First-principles data

Task: estimate the G0W0@ωB97X-D3(BJ)//ωB97X-D3(BJ) result for gaseous H2NCH2CH2NH2 (name: ethylenediamine).
Answer: ionisation energy of occupied level 1, counted from the highest, degenerate levels grouped 9.3 eV, ionisation energy of occupied level 2, counted from the highest, degenerate levels grouped 9.9 eV, ionisation energy of occupied level 3, counted from the highest, degenerate levels grouped 12.6 eV, ionisation energy of occupied level 4, counted from the highest, degenerate levels grouped 13.2 eV, ionisation energy of occupied level 5, counted from the highest, degenerate levels grouped 13.7 eV and ionisation energy of occupied level 6, counted from the highest, degenerate levels grouped 15.4 eV

Q: What does G0W0@ωB97X-D3(BJ)//ωB97X-D3(BJ) give for gaseous BH3(NHMe2) (name: (dimethylamine)trihydridoboron)?
A: The ionisation energy of occupied level 1, counted from the highest, degenerate levels grouped is 10.6 eV, the ionisation energy of occupied level 2, counted from the highest, degenerate levels grouped is 12.1 eV, the ionisation energy of occupied level 3, counted from the highest, degenerate levels grouped is 14.3 eV, the ionisation energy of occupied level 4, counted from the highest, degenerate levels grouped is 15.1 eV, the ionisation energy of occupied level 5, counted from the highest, degenerate levels grouped is 15.2 eV and the ionisation energy of occupied level 6, counted from the highest, degenerate levels grouped is 16.5 eV.

Task: estimate the G0W0@ωB97X-D3(BJ)//ωB97X-D3(BJ) result for gaseous ZnH(SiH3) (name: hydrido(silyl)zinc).
Answer: ionisation energy of occupied level 1, counted from the highest, degenerate levels grouped 9.7 eV

Q: What does G0W0@ωB97X-D3(BJ)//ωB97X-D3(BJ) give for gaseous Sb(OEt)2 (name: diethoxoantimony) (remark: not checked against measurements)?
A: The ionisation energy of occupied level 1, counted from the highest, degenerate levels grouped is 7.6 eV, the ionisation energy of occupied level 2, counted from the highest, degenerate levels grouped is 9.8 eV, the ionisation energy of occupied level 3, counted from the highest, degenerate levels grouped is 10.3 eV, the ionisation energy of occupied level 4, counted from the highest, degenerate levels grouped is 10.4 eV, the ionisation energy of occupied level 5, counted from the highest, degenerate levels grouped is 10.9 eV and the ionisation energy of occupied level 6, counted from the highest, degenerate levels grouped is 11.0 eV.